{"formula": "AlLi₂O₄V", "sg": "P1̄", "xc": "hybrid DFT (HSE06)", "calculated Eg (direct) [eV]": 3.01}
{"formula": "K₃Zr(SO₄)F₅·H₂O", "sg": "P2₁/c", "xc": "hybrid DFT (HSE06)", "calculated Eg (direct) [eV]": 7.30, "bandgap calculated with spin–orbit coupling (SOC) [eV]": 7.29}
{"formula": "Bi₃CoO₆", "sg": "Cmc2₁", "xc": "hybrid DFT (HSE06)", "calculated Eg (direct) [eV]": 2.66, "bandgap calculated with spin–orbit coupling (SOC) [eV]": 2.45}
{"formula": "AgFSSr", "sg": "P4/nmm", "xc": "hybrid DFT (HSE06)", "calculated Eg (direct) [eV]": 2.32, "bandgap calculated with spin–orbit coupling (SOC) [eV]": 2.31}